Calculated properties

Formula & Symmetry & System & Theory & Remark & Result \\
\hline
gaseous Cu(acac)2⁻ & - & singlet, anion of: bis(acetylacetonato)copper & ωB97X-D3(BJ) & - & zero-point energy E_ZP 6.067 eV \\
reaction Rh(CH3C(O)CHC(CH2)O)(cod)* → Rh(cod)* + CH3C(O)CHC(CH2)O* on Rh(111) & - & cod: 1,5-cyclooctadiene & harmonic transition-state theory on r2SCAN+rVV10//rev-vdW-DF2 & the same calculation in rev-vdW-DF2 missed its lab check on barriers; the slab's lower magnetic state isn't used & log10(k_f/s⁻¹) at 200 °C 10.0; log10(k_f/s⁻¹) at 300 °C 10.8; log10(k_f/s⁻¹) at 400 °C 11.4; log10 of the site-normalized backward rate constant in s⁻¹ at unit coverages, 300 °C 10.3 \\
GaN & - & Ru interstitial defect & hybrid DFT (HSE06) & a lower state may be missing; less sure for a partly filled d or f shell; the host's gap may be too narrow; this method missed its lab check & (2+/0) transition level above the valence band 2.56 eV; (2+/0) transition level below the conduction band 0.65 eV \\
monoclinic HfO2 & P21/c & Mg on Hf's site, net spin 0 μB at charge 0 and 1 μB at charge -1 & hybrid DFT (HSE06) & one charge is never the lowest (negative U); such values missed their lab check & E_rel (q = -1, from the q = 0 geometry) 4.12 eV \\
ferroelectric o-phase (Pca21) HfO₂ (001) layer between two grounded Mo (110) contacts & - & 8 cation planes thick, bcc Mo strained to fit the film, abrupt single-domain model, polarization counted from cubic fluorite, planes counted from the interface that the polarization points away from & r2SCAN+rVV10 & not checked against measurements & out-of-plane polar cation–anion displacement in cation layer 2 0.29 angstrom; out-of-plane polar cation–anion displacement in cation layer 3 0.30 angstrom; out-of-plane polar cation–anion displacement in cation layer 4 0.30 angstrom; out-of-plane polar cation–anion displacement in cation layer 5 0.30 angstrom; out-of-plane polar cation–anion displacement in cation layer 6 0.31 angstrom; out-of-plane polar cation–anion displacement in cation layer 7 0.31 angstrom \\
gas-phase reaction Ga(OEt)3 → GaH(OEt)2 + MeCHO & - & - & transition-state theory on PBE0-D3(BJ) & not checked against measurements & lg(k∞/s⁻¹) at T = 200 °C -2.8; lg(k∞/s⁻¹) at T = 300 °C 0.1; lg(k∞/s⁻¹) at T = 400 °C 2.2 \\
β-Si₃N₄(0001) with a mixed termination of 6.0 NH₂ nm⁻² and 6.0 NH nm⁻² & - & etch step (*N)2(*NH)SiBr + HF(g) → (*N)2(*NH)SiF + HBr(g) (HF replacing Br), 1.50 nm² surface cell & transition-state theory on rev-vdW-DF2//r2SCAN+rVV10 & r2SCAN+rVV10 missed its lab check on barriers & log₁₀ of the barrier-crossing rate (s⁻¹ per free site) from the gas phase at 250 °C and 1 Torr -3.7; log₁₀ of the barrier-crossing rate (s⁻¹ per free site) from the gas phase at 600 °C and 1 Torr -0.8; log10 of the forward rate constant (s⁻¹) at 25 °C, starting from the adsorbed reactant -10.3; log10 of the forward rate constant (s⁻¹) at 250 °C, starting from the adsorbed reactant 0.0; log10 of the forward rate constant (s⁻¹) at 600 °C, starting from the adsorbed reactant 5.5 \\
ZnO & - & N dopant on an O site next to a H interstitial defect, lowest-energy configuration for each charge state & hybrid DFT (HSE06) & not checked against measurements & relaxation volume in charge state 0 3.0 Å^3; formation energy sensitivity to equibiaxial tensile strain in the (001) plane for the defect with charge 0, ∂E_form/∂ε -3 meV/%; lowest slope of formation energy vs. tensile strain among defect orientations, uniaxial stress along [100], charge 0 -28 meV/%; strain derivative of the defect formation energy for uniaxial stress along [100] (tensile strain positive), charge state 0, maximum over defect orientations 13 meV/% \\
Si at the coincidence interface of Cu(111) with Si-terminated 3C-SiC(111) & - & Γ = 1/0.72 atoms/nm², 13:9 interface supercell, twisted by 13.9°, SiC lattice strained -1.4% and -1.4% & DFT (r2SCAN) & not checked against measurements; an idealized interface, with no sites tried inside the SiC; the conductor would break within itself first & E_seg,FS (solute, bulk Cu substitutional site to Cu fracture surface, negative if bound) -0.44 eV \\
oxygen interstitial near the heterointerface of an amorphous HfO₂ film on amorphous In₃GaZn₂O₈ & - & charge-dependent bonding (+2: 2 Hf + 1 O, -2: 3 Hf), 5.9 Å within a-HfO₂ from interface 1 & hybrid DFT (HSE06) & one site in one model; includes a wider rearrangement of the stack; the defect moves or rebonds away from this site; not converged with the cell's size; this method missed its lab check & effective correlation energy U (negative for negative-U behavior), charge state +1 -3.49 eV; effective correlation energy U (negative for negative-U behavior), charge state -1 -0.60 eV \\
low-cristobalite SiO₂(101) with 4.9 single silanol groups per square nanometre & - & reaction O-Hf(NEtMe)3* + glycol → O-Hf(NEtMe)2(OCH2CH2OH)* + HNEtMe (co-reactant's ligand exchange; following O-H* + Hf(NEtMe)4 → O-Hf(NEtMe)3* + HNEtMe; the grafted Hf is bonded to one O and one OH of the surface), 1.63 nm² surface cell & ωB97M-V//r2SCAN+rVV10 & not checked against measurements & reactant adsorption energy (negative if bound) -1.03 eV; reaction energy ΔE, separated reactants → separated products -0.92 eV; reaction energy ΔE, separated reactants → separated products, at the most favorable site found -1.26 eV; reaction energy ΔE, separated reactants → adsorbed products (before desorption) -1.81 eV; ΔE_des of the gaseous product 0.89 eV \\
δ-Ni₅Ga₃ & - & upper face (001), I parallel to the (001) plane and ⊥ [110], single grain, diffuse surfaces (p = 0), lattice parameters with a less than b & r2SCAN + a Boltzmann size-effect model & not checked against measurements; its bulk resistivity comes from a calculation that missed its lab check & square-wire resistivity at 295 K and 5 nm linewidth 36.1 μΩ cm; square-wire resistivity at 295 K and 10 nm linewidth 24.8 μΩ cm; square-wire resistivity at 295 K and 20 nm linewidth 19.0 μΩ cm \\
Si(100)-(2×1), with one F on each dimer atom & - & etch step (*Si)2SiF2 + HCl(g) → (*Si)SiClF2 + *SiH (HCl breaking the Si-Si back bond; once the site has reacted with 1 F2), 1.18 nm² cell & transition-state theory on RPBE//r2SCAN+rVV10 & r2SCAN+rVV10 missed its lab check on barriers & log₁₀ of the barrier-crossing rate (s⁻¹ per free site) from the gas phase at 25 °C and 1 Torr -28.8; log₁₀ of the barrier-crossing rate (s⁻¹ per free site) from the gas phase at 250 °C and 1 Torr -15.2; log₁₀ of the barrier-crossing rate (s⁻¹ per free site) from the gas phase at 600 °C and 1 Torr -7.8 \\
bare Cu(111) & - & full inhibitor layer of benzoic acid (bound by PhCOOH → C7H5O2* + ½ H2), 1.48 nm² cell, 5.4 molecules per nm² & r2SCAN+rVV10 & - & maximum opening diameter after the weakest-bound molecule is lost 1.0 angstrom; fractional coverage based on van der Waals radii 0.99; diameter of the largest opening between the molecules 0.3 angstrom; ⟨z_top⟩ of the adsorbed molecules relative to the surface 7.8 angstrom \\
wurtzite AlN with Zn on 25% of the cation sites and Ti on 25% of the cation sites & - & stress-free, one quasi-random Al24Zn12Ti12N48 cell & r2SCAN+rVV10 & - & effective coordination number of Al 3.9; d_mean(Al), bond length 1.892 angstrom; effective coordination number of Zn 3.9; d_mean(Zn), bond length 2.025 angstrom; effective coordination number of Ti 3.9; d_mean(Ti), bond length 1.916 angstrom \\
H-Ge(110) surface with each top Ge atom singly terminated & - & etch step (*Ge)(*GeH)GeF2 + HCl(g) → (*Ge)GeClF2 + *GeH2 (HCl breaking the Ge-Ge chain bond; once the site has reacted with 1 HF), 1.36 nm² surface cell & r2SCAN+rVV10 & - & change in surface-normal dipole per cell at the TS vs. the pre-reaction surface (outward positive) -0.27 e Å; transition-state Hirshfeld charge of the reacting chlorine atom -0.13 e; transition-state Hirshfeld charge of the reacting hydrogen atom -0.01 e; change in surface-normal dipole per cell with products adsorbed vs. the pre-reaction surface (outward positive) -0.22 e Å \\
pair of neutral H and Ru atoms in vacuum & - & spin-polarized (unrestricted), lowest state found & scalar-relativistic ωB97M-V & unlike r2SCAN's & excess of α over β electrons at an interatomic distance of 0.05 Å 1; excess of α over β electrons at an interatomic distance of 0.07 Å 1; excess of α over β electrons at an interatomic distance of 0.1 Å 1; excess of α over β electrons at an interatomic distance of 0.125 Å 1; excess of α over β electrons at an interatomic distance of 0.15 Å 1; excess of α over β electrons at an interatomic distance of 0.2 Å 1 \\
α-quartz GeO₂ & P3₁21 & Zr dopant on a Ge site & DD-RSH-CAM & - & lowest stable net charge 0.00 e \\
the Ta adatom on Si/Ta-terminated CuAl2-type Ta2Si(101) & - & ideal cut, lowest-energy termination & PBEsol + transition-state theory with r2SCAN vibrations & the same calculation in r2SCAN missed its lab check on pure metals' adatoms; its lowest form is Ta on Si's site plus Si adatom; a lower path may exist; this ideal face wouldn't be stable in equilibrium & log10 of the defect diffusivity perpendicular to [1̄1̄1] in cm²/s at 300 °C -24.7; log₁₀ δD (surface mass transport, cm³/s, 100 °C, across [1̄1̄1], stoichiometric) -50.4; log₁₀ δD (surface mass transport, cm³/s, 300 °C, across [1̄1̄1], stoichiometric) -36.6; log₁₀ δD (surface mass transport, cm³/s, 400 °C, across [1̄1̄1], stoichiometric) -32.7 \\
polar orthorhombic (Pca21) Hf0.5Zr0.5O2 with Lu on 6.25% of the cation sites and compensating vacancies on 1.56% of the O sites & - & stress-free, one quasi-random Hf15Zr15Lu2O63 cell, single domain, axis 1 the long one and 3 along the polarization as counted from fluorite & DFT (r2SCAN) & not checked against measurements & e33 piezoelectric coefficient -1.18 C m⁻²; e31 piezoelectric coefficient -1.51 C m⁻²; e32 piezoelectric coefficient -1.49 C m⁻²; e15 piezoelectric coefficient -0.23 C m⁻²; e24 piezoelectric coefficient 0.65 C m⁻² \\
α-Al₂O₃ & R3̄c & Ca dopant on an Al site & DD-RSH-CAM & - & r_min(Ca–O), charge state q = +1 2.08 angstrom; off-center displacement of Ca (charge state +1) 0.29 angstrom; r_min(Ca–O), charge state q = 0 2.08 angstrom; off-center displacement of Ca (charge state 0) 0.30 angstrom; r_min(Ca–O), charge state q = -1 2.07 angstrom; off-center displacement of Ca (charge state -1) 0.25 angstrom \\
NiPdP & P6̄2m & r2SCAN-relaxed structure & DFT (PBEsol) & - & ⟨v_F⟩ 3.72 ×10⁵ m/s \\
reaction Co(CH2CHCH2)(CO)3(g) + 2 Al(CH3)2Cl(g) → CoAl(s) + Al(CH3)Cl2(g) + CH3CHCH2(g) + 3/2 C2H4(g) + 3 CO(g) + H2(g) & - & - & optB88-vdW//rev-vdW-DF2 & this method missed its lab check, putting depositions too far uphill & reaction energy without zero-point or thermal corrections 2.57 eV; reaction free energy ΔG(T = 200 °C, p_i = 1 bar for each gas) -0.41 eV; reaction free energy ΔG(T = 300 °C, p_i = 1 bar for each gas) -0.95 eV; reaction free energy ΔG(T = 400 °C, p_i = 1 bar for each gas) -1.50 eV \\
EI fragmentation NbCl₅(AsH₃) + e⁻ → [AsH₃]⁺ + NbCl₅ + 2e⁻ (gas phase) & - & - & ωB97M-V//ωB97X-D3(BJ) & not checked against measurements & reaction threshold energy from thermochemistry at 0 K 10.13 eV \\
TiSi₂ & Cmcm & migration of the F interstitial, highest saddle point along the three-dimensional migration path, F adjacent to 2 Si and 2 Ti & DFT (r2SCAN) & - & net Bader charge of fluorine -1.03 e; F Bader volume 8.5 Å^3 \\
Hf(HBr)(NH) on the Hf/N-terminated (100) surface of HfN & - & - & rev-vdW-DF2 & the program warned about an electronic state; a pose with a barely broken bond is lower; some starts fell apart, so it may be short-lived & net QTAIM charge on the adsorbate -0.32 e; adsorption-induced work function shift Δφ for a surface area of 1.03 nm² per adsorbate 0.45 eV; highest-frequency harmonic mode of the adsorbate 3426 cm^-1 \\
Al(CH₃)₃Cl + Ir(CO)₃ → Ir(CH₃)(CO)₃ + Al(CH₃)₂Cl reaction with all species adsorbed on Al/Ir-terminated IrAl(110) & - & - & harmonic transition-state theory on r2SCAN+rVV10//rev-vdW-DF2 & the same calculation in rev-vdW-DF2 missed its lab check on barriers; only an estimate, as no saddle converged & base-10 logarithm of the per-site forward rate constant in s⁻¹ at 200 °C and unit coverages 2.1; base-10 logarithm of the per-site forward rate constant in s⁻¹ at 300 °C and unit coverages 3.7; base-10 logarithm of the per-site forward rate constant in s⁻¹ at 400 °C and unit coverages 4.8; log10 of the site-normalized backward rate constant in s⁻¹ at unit coverages, 300 °C -3.9 \\
the 180° domain wall on (11-20) in wurtzite Al0.708Sc0.292N & - & the armchair inversion boundary, one random arrangement of 240 sites & r2SCAN+rVV10 & - & unit-cell edge a of a single domain 3.239 angstrom; c-axis lattice parameter (single domain) 5.006 angstrom \\
normal As–As bond in the vicinity of the In₀.₅Ga₀.₅As(001)/Al₂O₃ interface (In₀.₅Ga₀.₅As with As termination) & - & 1.2 Å deep in In₀.₅Ga₀.₅As, interface 1, top As-terminated In₀.₅Ga₀.₅As(001)/Al₂O₃ interface & HISS & one site in one model; the same calculation in HSE06 missed its lab check & (+1/0) charge transition level above the VBM of In₀.₅Ga₀.₅As 0.07 eV \\
the gas-phase dissociation Ta(O)H → TaH + O & - & - & r2SCAN-D4//ωB97X-D3(BJ) & not checked against measurements; includes a large, rough spin-orbit shift; a ground state's spin is unsure & energy required to break the bond at T = 0 K 8.29 eV \\
clean RuAl(110) slab & - & Si atom (bonded to O and 3 C) of intact adsorbed SiMe3(OH), adsorbate coverage of 1.00 per nm² & r2SCAN ΔSCF on r2SCAN+rVV10 geometries & not checked against measurements & initial-state part of the Si 2p3/2 shift (relative to Si bonded to O and 3 C in gaseous SiMe3(OH), after adding the adsorbate-free surface's work function) 1.48 eV \\
pair of neutral Tc and Te atoms in vacuum & - & pair energy minus the sum of the isolated-atom energies, lowest state found & scalar-relativistic PBE0 & not checked against measurements & interaction energy ΔE_int at 0.35 Å 8615.7 eV; interaction energy ΔE_int at 0.4 Å 5927.8 eV; interaction energy ΔE_int at 0.45 Å 4268.9 eV; interaction energy ΔE_int at 0.5 Å 3176.0 eV; interaction energy ΔE_int at 0.6 Å 1820.7 eV; interaction energy ΔE_int at 0.7 Å 1048.8 eV \\